{"formula": "ordered Hf0.5Zr0.5O2", "sg": "Pc, no. 7", "case": "substitutional F on the O site complexed with substitutional Mg on the Hf site (F_O–Mg_Hf), polar orthorhombic phase, Hf and Zr in alternate (001) planes, charge 0, spin 1/2, on the O site with 1 Hf and 2 Zr at a mean 2.11 Å, about C1 symmetry, nucleus: Hf with 7 O at 2.02 to 2.26 Å, 2.26 Å from the atom with the most spin", "xc": "hybrid DFT (HSE06)", "remark": "this charge is never the stable one; the isotropic part lacks core polarization", "isotropic ¹⁷⁷Hf hyperfine coupling a [MHz]": -14.9, "axial ¹⁷⁷Hf hyperfine coupling b (A∥ = a + 2b) [MHz]": -0.58}
{"formula": "aqueous-phase reaction of NH2O⁻ with the hydrogen-terminated Si10 cage that cleaves the SiF2-Si bond at an edge site representing the (100) surface", "case": "3 additional explicit water molecules, 1 M etchant, associative mechanism", "xc": "ωB97M-V/SMD//B3LYP-D4", "remark": "this method missed its lab check", "Gibbs energy of the first intermediate relative to the separated reactants (adduct, 25 °C) [kJ/mol]": -52.5, "Gibbs energy of the second transition state relative to the separated reactants (Si-O forms, 25 °C) [kJ/mol]": -20.9, "Gibbs energy of the second intermediate relative to the separated reactants (adduct, 25 °C) [kJ/mol]": -28.0, "Gibbs energy of the third intermediate relative to the separated reactants (adduct, 25 °C) [kJ/mol]": -52.5, "Gibbs energy of the fourth intermediate relative to the separated reactants (with the bond broken and a new group on the center, 25 °C) [kJ/mol]": -61.1, "Gibbs energy of the fifth transition state relative to the separated reactants (H transfer, 25 °C) [kJ/mol]": -53.5}